breaking of the Ti-O bond in a cluster model of TiO2, Ti(OH)3-OTi(OH)3, on reaction with OH⁻ in the aqueous phase, 4 further explicit waters, etchant at 1 mol/L, hydrolysis by LC-ωPBE-D3(BJ)/SMD//B3LYP-D4 (remark: this method missed its lab check; the change with temperature is unreliable; the metal has fewer neighbors than in many solids, so may react far more easily than its film; the metal may hold too few waters; ωB97M-V's barriers on metals are below measured ones; forms with a further bridge, which can be much lower, were left out) => log10 k (Eyring, per bond, k in s⁻¹, 80 °C, 1 M etchant) 7.2
Si-Si bond cleavage in SiF3-SiH2F (a cluster model of silicon) by HF in aqueous solution, 3 further explicit waters, etchant at 1 mol/L, associative path by LC-ωPBE-D3(BJ)/SMD//B3LYP-D4 (remark: this method missed its lab check; the change with temperature is unreliable) => log10 k (Eyring, per bond, k in s⁻¹, 80 °C, 1 M etchant) -4.3